wolframite-type MoNiO4, hafnium at the nickel position, site fraction 1/4 by PBEsol (remark: not the ground state) => energy of substitution -6.7 eV
C2InNb4Se(11-20) surface (space group P-6m2), t_film = 4.8 Å by HSE06 => calculated energy band gap 0.0 eV
LaNiO3(010) surface (space group C2/c), t_film = 8.2 Å by HSE06 (remark: doubtful) => ionization potential 6.6 eV
Al2AuGaLa (space group Imm2) by PBEsol => bulk modulus K 92 GPa
NiP2Y (space group I-4m2) by HSE06 (remark: doubtful: it includes the strain energy of another functional's geometry) => formation enthalpy -1.2 eV/atom
C4FeHgN4S4 (space group I-4), boron at the carbon position, B doping level: 12.5% by HSE06 => calculated energy gap between occupied and unoccupied states 1.702 eV, net magnetic moment of the simulation cell (spin only) 9 μ_B, largest on-site spin moment 4.021 μ_B
double perovskite AlO6Sr2Ta, vanadium at the tantalum position, site fraction 1/4 by HSE06 (remark: doubtful) => calculated width of the largest electronic gap close to E_F 3.108 eV
Zn2SnSiN4 (space group Pmn21) by DSH => calculated width of the largest electronic gap close to E_F 2.991 eV, calculated energy gap between occupied and unoccupied states 2.991 eV
Cd2CuMgO4 (space group Cmmm) by HSE06 (remark: doubtful: it includes the strain energy of another functional's geometry) => energy of mixing ΔE_mix (reference states: MgCd3O4 and MgCu3O4, both in space group Cmmm) 46.68 meV per atom
NiSc3Zn2 (space group Cmmm) by r2SCAN => calculated energy band gap 0.0 eV
CaCs2F4 (space group I4/mmm) by HSEsol => calculated lowest direct bandgap 8.097 eV
CaLaZnIn (space group F-43m) by PET-OMAD-S (machine-learned potential) => bulk modulus K 46 GPa
BaO8P2Sc (space group P-3m1), antimony at the phosphorus position, site fraction 1/6 by PBEsol => energy of substitution 5.6 eV
6R-S2Ta, selenium at the tantalum position (site 2 of 2), site fraction 1/8 by TM => electronic DOS in a window of about ±0.4 eV centered on the Fermi energy 0.405 states/eV per atom
MnPd11 (space group Immm), copper at the palladium position (site 2 of 5), site fraction 1/33 by PBEsol (remark: not the ground state) => energy of substitution -0.1 eV
AsCs2PSr2 (space group P4mm) by r²SCAN+rVV10 => calculated width of the largest electronic gap close to E_F 1.486 eV, calculated energy gap between occupied and unoccupied states 1.486 eV
B2K2S7 (space group P-1), neutral vacant sulfur site (site 2 of 4), 44-atom cell, μ_i = μ_i(pure element) by MS1 (remark: doubtful: it includes the strain energy of another functional's geometry) => defect formation energy 0.8 eV
ZrBi (space group P213), (001) surface, 11.5 Å film by r2SCAN => mean distance to the closest neighbouring atom 2.994 Å, extent of the slab's atomic coordinates along the surface normal 10.38 Å, minimum interatomic distance 2.927 Å
Ba5Mg (space group C2/m), (100) surface, 20.5 Å film by HSE06 (remark: doubtful: it includes the strain energy of another functional's geometry) => surface formation energy 0.3 J/m2
F3In2O3TlW (space group R3) by r²SCANh => absorption edge at α = 10 μm⁻¹ 3.366 eV, reflectance at 589 nm 16.42 %, n at 589 nm 2.362, 589 nm extinction coefficient 0.000, n at 193 nm 1.555, 193 nm extinction coefficient 1.145
Au2Ge2La (space group I4/mmm), copper at the gold position, site fraction 1/10 by r2SCAN => energy of substitution 0.1 eV
Ag2Si2Sr (space group I4/mmm) by TPSS => electronic DOS in a window of about ±0.4 eV centered on the Fermi energy 0.307 states/eV per atom
La5Pb3S (space group P63/mcm), Bi substituting for Pb, 1 in 12 by HSE06 => electronic DOS in a window of about ±0.4 eV centered on the Fermi energy 0.530 states/eV per atom
RbAg2Cl3 (space group Immm) by HSE06 => calculated energy band gap 3.0 eV